Calculated properties

[HSEsol] InGaSSe [No. 31]: theoretical band gap Eg = 1.81 eV
[PET-OMat-S (machine-learned potential)] alpha-PbO2-type GeO2, Se at the Ge position, 1 in 8: substitutional energy = 4.16 eV
[OFR2] Ba2Mg2Au2Si3Ge [No. 5] (remark: doubtful: it includes the strain energy of another functional's geometry): mixing energy relative to BaMgAuSi2 and BaMgAuGe2 in the I-4m2 structure = -2.480 meV/atom
[r2SCAN meta-GGA] La2Ir3RhSi4 [No. 115], neutral Ir-on-Rh antisite defect, 40-atom cell, from the pure elements: E_form = 0.04 eV
[HSE06 hybrid DFT] SrCaGaSi [No. 38], Na at the Ca position, 1 in 7: substitutional energy = 1.04 eV
[DFT (PBEsol)] SrAu2Al2 (1 0 0) [No. 139], 6.5 Å film: γ_surf = 1.10 J m⁻²
[r2SCAN meta-GGA] TaNbMoCr [F-43m], V substituting for Mo, 1 in 8: substitutional energy = 0.31 eV
[HSE06 hybrid DFT] CuPbF6 [No. 2]: theoretical widest band gap in the vicinity of the Fermi level = 1.750 eV, theoretical energy gap between occupied and unoccupied states = 1.750 eV, maximum site-projected spin moment = 0.868 μB
[mBEEF] HfZr2Zn3 [No. 123] (remark: doubtful: it includes the strain energy of another functional's geometry): heat of formation = -0.30 eV per atom
[MS0] La2TaNbO8 [No. 5], neutral Ar interstitial defect, 24-atom cell: theoretical widest band gap in the vicinity of the Fermi level = 3.841 eV, theoretical energy gap between occupied and unoccupied states = 3.841 eV
[PBEsol+DMFT] Mg3Pd12Al [No. 123], neutral Mg monovacancy (site 1 of 2), 32-atom cell: largest local d moment surviving at long times in the paramagnet = 0.112 μB, maximum equal-time d-shell moment = 0.688 μB
[DFT (PBEsol)] Sc2Ti2Sn2O [No. 139]: bulk modulus K = 108 GPa
[DFT (PBEsol)] K3NaAu2Bi2 [No. 6]: heat of formation = -0.37 eV per atom
[rVV10] TaWSSe3 [P-6m2], neutral Se vacancy (site 3 of 3), 36-atom cell: D(E) averaged from about 0.4 eV below to about 0.4 eV above EF = 0.463 states/eV per atom
[DFT-LDA] CrAs2 [No. 34], neutral As monovacancy, 36-atom cell (remark: doubtful: the moment doesn't fit the electron count, so bands are partly filled on this k-mesh): total magnetic moment per cell = 0.846 μB, maximum site-projected spin moment = 2.758 μB
[HSE06 hybrid DFT] Rh4Cu [I4/m], (110) surface, 12.6 Å film (remark: doubtful: it includes the strain energy of another functional's geometry): γ_surf = 2.58 J m⁻²